At the rev-vdW-DF2 level, Si3H8 adsorbed on Si-terminated tetragonal MoSi2(112) precovered with 6.5 Br per nm² (1.24 nm² cell) (remark: the surface itself rearranges; the layer has a lower arrangement that the search missed) shows a longest Si-H bond length within the adsorbate of 1.50 Å and a Si-Si bond length within the adsorbate of 2.35 Å.

According to rev-vdW-DF2, Si3H8/NiSi2(111) (Si termination, CH2CHCH2 precoverage 5.2 nm⁻²) (surface cell area 1.15 nm²) (remark: the surface itself rearranges; the layer has a lower arrangement that the search missed; the search may have missed a lower arrangement of the layer) has a longest Si-H bond length within the adsorbate of 1.50 Å and a Si-Si bond length within the adsorbate of 2.35 Å.